Simulation summary

r2SCAN predicts that Pd<sub>3</sub>S<sub>4</sub>Sr (Pm-3n, cubic) has a plasma frequency of 0.51 eV, a rms Fermi velocity of 2.02 ×10⁵ m/s and a resistivity times mean free path of 456 ×10⁻¹⁶ Ω m². r2SCAN gives PtRh<sub>6</sub>Zn (C2/m, monoclinic) an interband ε2 (0.5 eV) of 216, an interband ε2 (0.75 eV) of 161, an interband ε2 (1 eV) of 120, an interband ε2 (1.25 eV) of 83, an interband ε2 (1.5 eV) of 58 and an interband ε2 (2 eV) of 30.